Calculated properties

formula  space group  system  functional  remark  result
NH2 adsorbed on GaN(0001), with H on three in four of the top Ga atoms  -  coverage 0.95 per nm², intact  HSE06-D3//r2SCAN+rVV10  not checked against measurements; the slab has an unscreened polarization field; at best metastable, as a reacted form is lower in r2SCAN+rVV10  E_ads (negative for stable adsorption) -1.67 eV
H-capped diamond(111), each top C atom bonded to exactly one H  -  ordered monolayer of the alkene C20H40 (C-H* + R-CH=CH2 → C-CH2CH2R*, R = octadecyl), molecular coverage 3.65 nm⁻², 1 per periodic cell  BEEF-vdW on rev-vdW-DF2 geometries  this kind of calculation missed its lab check; such changes were mostly too negative  work function shift ΔΦ on coating (vacuum-level step, excluding band bending) -0.37 eV
WSi₂  I4/mmm, No. 139  Si-rich by 0.2 at.%  PBEsol + transition-state theory with r2SCAN vibrations  the same calculation in r2SCAN missed its lab check on diffusion in compounds; a lower path may exist; may not be converged with the cell's size  activation energy for net-transport (non-tracer) diffusion of W along the c axis at 300 °C 7.41 eV; log10 of the mass-transport (non-tracer) diffusion coefficient of W along the c axis in cm²/s at 100 °C -100.0; log10 of the mass-transport (non-tracer) diffusion coefficient of W along the c axis in cm²/s at 300 °C -65.3; log10 of the mass-transport (non-tracer) diffusion coefficient of W along the c axis in cm²/s at 400 °C -55.6
(CH₃)₃CNH₂* → CH₃C(CH₂)(CH₃)NH₂* + H* step on Mo(110) with a PhCH3 precoverage of 1.1 nm⁻²  -  simulation cell of 1.75 nm² in the surface plane  RPBE//rev-vdW-DF2  any barrier to entering the layer is left out  ETS − E(gas-phase reactant) 0.79 eV
monoclinic ZrO₂:Al (P21/c), 12.5% cation-site substitution, compensating V_O on 3.12% of the O sites, dopants clustered on neighbouring sites  -  Zr₂₈Al₄O₆₂ supercell, cell shape and volume relaxed to zero stress  r2SCAN  -  tr(ε^S)/3 (static, relative) 19.6; smallest principal value of εr^S (static) 16.9; intermediate principal static dielectric constant (strain-clamped) 19.3; largest principal static relative permittivity ε^S 22.7
HfZrO4  Pc  N on O's site next to N on O's site, polar orthorhombic phase, Hf and Zr in alternate (001) planes, charge -1, spin 1/2, on the O site with 2 Hf and 1 Zr at a mean 2.11 Å and the O site with 2 Hf and 2 Zr at a mean 2.19 Å, about C1 symmetry, nucleus: Zr with 5 O at 2.06 to 2.29 Å and 2 N at 2.09 to 2.21 Å, 2.21 Å from the atom with the most spin  r2SCAN on HSE06 geometries  this charge is never the stable one; the isotropic part lacks core polarization; in a test radical the isotropic part was over 25% off the all-electron value  ⁹¹Zr dipolar hyperfine term T (A∥ = a_iso + 2T) -0.23 MHz
SiO₂  P4₁2₁2, No. 92  decohesion between adjacent (101) planes, α-cristobalite structure, cut between atomic planes 0.43 Å apart, with O outermost on both sides  r2SCAN  -  traction at a rigid opening displacement of 0.15 Å 25.4 GPa; traction at a rigid opening displacement of 0.3 Å 35.6 GPa; traction at a rigid opening displacement of 0.45 Å 38.1 GPa; traction at a rigid opening displacement of 0.6 Å 36.7 GPa; traction at a rigid opening displacement of 0.8 Å 32.3 GPa; traction at a rigid opening displacement of 1.05 Å 25.8 GPa
SiH₂I₂* dissociation to SiHI₂* + H* on the Ru/Si termination of CsCl-type RuSi(110), Si-precovered at 14.4 nm⁻²  -  simulation cell of 0.97 nm² in the surface plane  rev-vdW-DF2  this method missed its lab check on clean surfaces' barriers; the surface itself rearranges  activation energy from the adsorbed reactant 0.53 eV; reverse barrier referenced to the products adsorbed separately 1.12 eV; ETS − E(gas-phase reactant) -0.02 eV